Simulation summary

Compound	Symmetry	System	Method	Remark	Result
luzonite Ga3AlAs4	P-43m	interstitial H, an ordered alloy	r2SCAN	-	distance from the H atom to its nearest neighbour, As (charge +1) 1.54 Å; distance from the H atom to its nearest neighbour, Al (charge -1) 1.66 Å
beta-Si3N4	P63/m	Os on Si's site, charge +2, spin 1, about Cs symmetry, nucleus: Si with 4 N at 1.71 to 1.80 Å, 3.26 Å from the atom with the most spin, mean of 2 alike	DD-PBE0 on HSE06 geometries	the ground state is unsure	net spin on the atom (in its Voronoi cell) 0.011 electrons
Al–N oxidation by Br2(aq) in AlN modeled as the Al(OH)2(H2O)-NH2 cluster	-	1 M etchant, +3 explicit H2O, multi-step oxidation	ωB97M-V/SMD//B3LYP-D4	this method missed its lab check; a structure keeps a stray imaginary mode; includes the metal's uptake of water; the metal may hold too few waters	Gibbs energy of the third transition state relative to the separated reactants (Al-N breaks, 25 °C) 29.2 kJ/mol
Ag at the Mo(110)/TiN(111) coincidence interface with N-terminated TiN	-	one solute atom per 0.98 nm², with TiN strained 0.2% and -2.7% to fit a 14:13 surface-cell match at 0.8° rotation	RPBE	the same calculation in r2SCAN missed its lab check; an idealized interface, with no sites tried inside the TiN; the fracture surfaces are metastable	Rice-Wang change in the work of separation per solute atom (negative if embrittling) (solute on the TiN fracture surface) -1.24 eV
HfO2	Pca21	interstitial O next to interstitial O, charge -1, spin 1/2, about C1 symmetry, nucleus: O with 3 Hf at 2.03 to 2.29 Å, 4.03 Å from the atom with the most spin	r2SCAN on HSE06 geometries	this charge is never the stable one; the electron may be partly the host's own; in a test radical the isotropic part was over 25% off the all-electron value	isotropic ¹⁷O hyperfine coupling a -6.07 MHz; axial ¹⁷O hyperfine coupling b (A∥ = a + 2b) -5.70 MHz
α-Al2O3	R-3c	Y on Al's site next to a vacancy of Al, charge 0, spin 1/2, about C1 symmetry, nucleus: Al with 6 O at 1.86 to 1.97 Å, part of the defect, 3.64 Å from the atom with the most spin	DD-PBE0 on HSE06 geometries	a lower, rearranged state exists	quadrupole coupling eQVzz/h of ²⁷Al 5.14 MHz; net spin on the atom (in its Voronoi cell) 0.000 electrons
glassy GeSe	-	reaction Ge-Se + HF → Ge-F + H-Se of one molecule with one Ge-Se bond, via the lowest-energy TS located among the bonds studied	r2SCAN+rVV10	barely checked against measurements; a learned potential made the glass; probably about 0.2 eV too low, to judge by coupled cluster on molecules; the attacked bond doesn't fully break	activation barrier (from the molecule's lowest state beside the bond) 0.57 eV
otherwise clean Si(001) 2×1	-	reaction SnCl3* → SnCl2* + Cl* (decomposition of an adsorbed fragment; the group's Cl moves to a surface Si atom that is three or more bonds from its site, and its Sn atom bonds to a surface Si atom that is three or more bonds from its site) at neighbouring atoms of two dimers in one row (Si-SnCl3 and Si-Cl), cell area 2.36 nm²	transition-state theory on HSE06-D3(BJ)//r2SCAN+rVV10	r2SCAN+rVV10 missed its lab check on barriers; a state with two lone dangling bonds may have a lower, spin-polarized form; its electronic state is in doubt; the surface rearranged as it relaxed	log10 of the rate constant of crossing the barrier in s⁻¹ (400 °C) 7.7; log10 of the rate constant of crossing the barrier in s⁻¹ (600 °C) 8.8; log10 of the rate constant of crossing the barrier in s⁻¹ (800 °C) 9.5; log10 of the rate constant of crossing the barrier in s⁻¹ (1000 °C) 9.9
Ga-vacancy defect near the interface of a pseudomorphically strained Al0.5Ga0.5N epilayer on GaN(0001)	-	1.6 Å into GaN from interface 2, N-polarity (000-1) face of GaN touching Al0.5Ga0.5N, 4 bonds to N	HSE06	one site in one model; this method missed its lab check	isotropic N-14 hyperfine coupling of the atom with the most spin (charge state -1) 18.9 MHz
AlN(10-10) slab with a single H adsorbed on every top-layer N and a single OH on every top-layer Al	-	band of the bend of OH bonded to Al and Hf (the lower in wavenumber of 2 such; one mode per cell) at the reacting site after the step O-H* + Hf(NMe2)4 → O-Hf(NMe2)3* + HNMe2, 0.9 nm² surface cell	r2SCAN+rVV10	not checked against measurements; noisy force constants; the product may have lower forms; less sure, as it couples to atoms that were held	infrared intensity (per cell, field normal to the surface) 0.5 km/mol
pristine (111) facet of Ni	-	ordered monolayer of the thiol C6HF5S (R-SH → RS* + ½ H2, R = pentafluorophenyl), molecules packed at 2.75 per nm², 1 to a cell	BEEF-vdW on rev-vdW-DF2 geometries	not checked against measurements; a lower structure may have been missed	reaction energy per molecule (from the uncoated surface and the gas, negative if favourable) -1.24 eV
4H-SiC	P63mc, hexagonal	Ti_Si-C_Si complex, 4H polytype, charge -1, spin 1/2, on the quasi-cubic site of Si and the quasi-cubic site of Si, about C1 symmetry, nucleus: C with 3 Si at 1.84 to 1.85 Å and 1 Ti at 2.10 Å, 2.1 Å from the atom with the most spin	DD-PBE0 on HSE06 geometries	-	isotropic ¹³C hyperfine coupling a -9.59 MHz; axial ¹³C hyperfine coupling b (A∥ = a + 2b) 0.70 MHz; net spin on the atom (in its Voronoi cell) 0.004 electrons
amorphous In-Ga-Zn-O (In:Ga:Zn = 5:1:3)	-	H atom (neighbours In at 1.85 Å (which has 4 O); nearest O at 2.59 and 2.70 Å) at an O vacancy with one H 2.3 Å away (charge 0; as H on metal; the missing O was bonded to 3 In and 1 Zn; the metals nearest to the vacant site are In at 1.9 Å, In at 2.0 Å, In at 2.7 Å, Zn at 2.7 Å and In at 3.4 Å)	LAK on r2SCAN geometries	a learned potential made the glass; the structure isn't a minimum in HSE06; this form is never the stable one in HSE06	net s spin on the atom (in its PAW sphere) 0.022 electrons
one adsorbed nickel atom at a step with a triangular microfacet (B type) on the (111) surface of aluminum	-	-	transition-state theory on PBEsol with r2SCAN+rVV10's prefactor	the same calculation in r2SCAN+rVV10 missed its lab check on barriers; the adatom is metastable, as it's lower once it enters or rearranges the surface	rate per path of hopping on the terrace (25 °C) 6.1e+09 s⁻¹; rate per path of hopping on the terrace (100 °C) 2.2e+10 s⁻¹; rate per path of hopping on the terrace (250 °C) 9.3e+10 s⁻¹
amorphous SiO2 with 4.1 OH per nm²	-	Cl atom (in Cl3Nb; bonded to Nb; accepting an H bond from O; Cl-Nb 2.34 Å; one of 2 alike) of the adsorbed product of the step O-H* + O-NbCl4* → (O)2NbCl3* + HCl (earlier: NbCl5 binds at O-H and loses Cl as HCl), coverage 0.69 per nm²	PBEsol ΔSCF on r2SCAN+rVV10 geometries	its lab check passed, but had no case like this; one small patch, and a learned potential made the glass; the surface is metastable, as it has a lower form; the product may have lower forms	core-level Cl 2p3/2 binding energy (from the vacuum level of the adsorbate-free surface, calibrated to one measured line) 205.27 eV
SiHCl2/(CH3)3CN-covered tetragonal MoSi2(112) (Si-terminated, 2.4 (CH3)3CN/nm²)	-	supercell area of 1.65 nm²	r2SCAN+rVV10//rev-vdW-DF2	the same calculation in rev-vdW-DF2 missed its lab check on clean surfaces; the layer rearranges into a higher form than its reference, and a lower one may exist; an adsorbed state may be short-lived; the clean surface's cell may differ in width	change in adsorption energy from the clean surface (positive if weaker) 0.46 eV
amorphous In-Ga-Zn-O (In:Ga:Zn = 4:1:1)	-	O atom (bonded to 3 In and 1 Ga; 3.97 Å from the defect) at an O vacancy (charge +2; the missing O was bonded to 4 In; nearest metals In at 2.0 Å, In at 2.3 Å, In at 2.5 Å, In at 2.6 Å and In at 3.1 Å)	HSE06 on r2SCAN geometries	such values missed their lab check; a learned potential made the glass; includes a lasting rearrangement of the glass	quadrupole coupling C_Q of ¹⁷O 4.10 MHz
pristine Mo(110) slab	-	band of the symmetric Mo-Si stretch of SiH bonded to three Mo (one mode per cell) at the reacting site before the step Cl* + SiH3* → SiH3Cl (earlier: SiH3Cl dissociates at its bond to Cl), 1.1 nm² surface cell	rev-vdW-DF2	not checked against measurements	infrared intensity (per cell, field normal to the surface) 1.4 km/mol
ZrSiO4	I41/amd	F on O's site next to a vacancy of O, charge 0, spin 1/2, about Cs symmetry, nucleus: O with 1 Si at 1.68 Å and 2 Zr at 2.13 to 2.27 Å, 1.68 Å from the atom with the most spin, mean of 2 alike	PBEsol on HSE06 geometries	this charge is never the stable one	isotropic ¹⁷O hyperfine coupling a -1.39 MHz; axial ¹⁷O hyperfine coupling b (A∥ = a + 2b) -2.30 MHz; quadrupole coupling eQVzz/h of ¹⁷O -2.87 MHz; net spin on the atom (in its Voronoi cell) 0.018 electrons
hydroxylated (111) surface of MgO bearing 13.1 bridging OH groups per nm², following replacement of 13.1 of these groups per nm² with chlorine	-	reaction OH(surface) + HCl(g) → Cl(surface) + H2O(g), 0.92 nm² supercell	HSE06//r2SCAN+rVV10	not checked against measurements; a rebuilt layer, which a real surface needn't reach	mean reaction energy (from 9.8 per nm² up to this coverage) 0.31 eV
shorted capacitor of tetragonal (P4mm) PbTiO3 (001) on SrO-ended SrRuO3(001) and under Pd(001)	-	17 cation planes thick, ending in TiO2, cubic perovskite SrRuO3 and fcc Pd strained to fit the film, abrupt single-domain model, polarized toward the top interface, planes counted from the interface that the polarization points away from	r2SCAN+rVV10	not checked against measurements	mean cation Bader charge in cation plane 7 2.32 e; mean cation Bader charge in cation plane 8 1.44 e; mean cation Bader charge in cation plane 9 2.32 e; mean cation Bader charge in cation plane 10 1.44 e; mean cation Bader charge in cation plane 11 2.32 e; mean cation Bader charge in cation plane 12 1.44 e
Ga interstitial near the amorphous Al2O3/amorphous InGaZn4O7 interface	-	4.6 Å into the amorphous Al2O3 from interface 2, bonded to 4 O at charge +3, bonded to 1 O at charge +1, Fermi level at the VBM of amorphous InGaZn4O7, against α-Ga	r2SCAN	one site in one model; includes a wider rearrangement of the stack; the defect moves or rebonds away from this site; not converged with the cell's size; its depth differs with its charge; not checked against measurements	formation energy (charge +3) -6.02 eV
amorphous indium zinc oxide with an atomic In:Zn ratio of 1:3	-	O atom (of a hydroxyl; neighbours Zn at 1.91 Å (which has 4 O), In at 2.16 Å (5 O), In at 2.17 Å (6 O); H at 1.073 Å; 1.07 Å from the defect) at interstitial H (charge +1; as a hydroxyl; nearest metals Zn at 2.4 Å, Zn at 2.5 Å, In at 2.6 Å, In at 2.7 Å and In at 2.7 Å), 1 eV line broadening, absolute energy scale set by the measured peak of ZnO	r2SCAN with a full core hole	not checked against measurements; a learned potential made the glass	peak cross-section of the O K-edge absorption (1st of 2 peaks) 0.76 Mb; peak cross-section of the O K-edge absorption (2nd of 2 peaks) 1.38 Mb
RuSi	Pm-3m, cubic	Pd_i diffusion	optB86b-vdW on r2SCAN geometries	not checked against measurements	migration barrier (in all three dimensions) 0.57 eV; solution energy at the highest saddle (against bulk Pd) 7.44 eV; energy of the true interstitial above the lowest form, where it takes a host atom's site 0.56 eV; migration barrier as a true interstitial, never resting on a host atom's site 0.01 eV